| Formula | Space group | Case | Method | Calculated band gap [eV] |
|---|---|---|---|---|
| P3Cl14Br | I4/m | -3% uniaxial strain along [110] | r2SCAN | 2.07 |
| yttrium nitride (Y5N) | R-3m | -0.75% uniaxial strain along [1-100] | r2SCAN | 0.00 |
| Sr-Cu-Al compound Sr2Cu2Al | R-3m | - | HSE06 | 0.00 |
| manganese boride (MnB4) | Immm | spins parallel | HSE06 | 0.00 |